formula  symmetry  system  theory  remark  formation energy [eV per atom]
Mg4HfAg5  P4/mmm  -  MACE-MPA-0 (machine-learned potential)  -  -0.19
calcium stannate  Cmcm  -  PBEsol  -  -2.32
Hf2MoIn  P4/mmm  -  PET-OMAD-S (machine-learned potential)  -  -0.23
TiNb2Ge  Cmcm  -  LDA  doubtful: it includes the strain energy of another functional's geometry  -0.29
Ga2GeO5  C2/c  -  MACE-MPA-0 (machine-learned potential)  -  -1.90
copper germanide  Pm-3m  -  optPBE-vdW  doubtful: it includes the strain energy of another functional's geometry  0.07
W2ReS4Se2  Cm  isolated sheet, 1L  PET-OMAD-S (machine-learned potential)  doubtful: it includes the strain energy of another functional's geometry  -0.62
CdGa2HfO6  P-3m1  -  r2SCAN+D3(BJ)-ATM  -  -2.33
AuSb  Pnma  -  PBEsol  -  -0.06
Pd2CoNiSb8  P-1  -  HSE06  -  -0.28
FeCuO  P4/nmm  -  rVV10  not the ground state  -0.51
In7GaAs6Sb2  Pm  -  PET-OMat-S (machine-learned potential)  -  -0.20
GaBSi4P2  I-4  -  PBEsol+D3  -  -0.06
silver lanthanum molybdate  I-4  -  SCAN+rVV10  doubtful: it includes the strain energy of another functional's geometry  -2.43
C15 Laves phase TaV2  -  -  HSE06  doubtful: it includes the strain energy of another functional's geometry  -0.17
Au7Cu2  P-62m  -  r2SCAN  -  0.01
Mn3ReO6  P2_1/c  -  r2SCAN  not the ground state; doubtful  -1.83
Sr2Ca2Pt2Pd  R3m  -  r2SCAN  -  -0.76
LiTi3Co8Si4  Pm-3m  -  OFR2  doubtful: it includes the strain energy of another functional's geometry  -0.63
CdZn4Se4Te  I-4m2  -  r2SCAN  -  -0.75
Ba4Sr2AlGaO2  I4/mmm  -  SevenNet-l3i5 (machine-learned potential)  -  -1.15
SrCa2In4O9  R32  -  PBEsol  -  -2.11
Ca2Pt2In3Sn  Cm  -  PET-OMAD-S (machine-learned potential)  -  -0.74
Ag2Zn2Sn  P4/mbm  -  r2SCAN  -  0.10
BaLaBi  I4/mmm  -  PBEsol  -  -0.80
triclinic bismuth niobate  -  -  r2SCAN  -  -2.30
HfMn5O6  P-6  -  PBEsol  not the ground state  -1.45
PtPd3Te4Se4  Cm  -  PET-MAD-S 1.6 (machine-learned potential)  doubtful: it includes the strain energy of another functional's geometry  -0.36
1T''-VTe2  C2/m  -  r2SCAN+D3(BJ)  -  -0.37
BaAg2SnS3Se  P1  -  PBEsol+D3  doubtful: it includes the strain energy of another functional's geometry  -0.83
Al8AsP3Sb4  R-3m  -  PBEsol  -  -0.15
V6ZnHgN  I4/mmm  -  SG4  doubtful: it includes the strain energy of another functional's geometry  -0.29